{"formula": "substrate-free ZrO2 film 6 cation layers thick, cut parallel to the (110) plane of the tetragonal P42/nmc crystal", "case": "indexed on a 3.6 × 3.6 × 5.2 Å cell, with 2 HCl taken up on each face per 26 Å² cell", "xc": "r²SCAN on r²SCAN+rVV10 geometries", "remark": "not checked against measurements; the bare film is only metastable; it may have no barrier to the lower form; only metastable", "ΔE_ads per HCl vs. the bare slab (exothermic if negative) [eV]": -1.542}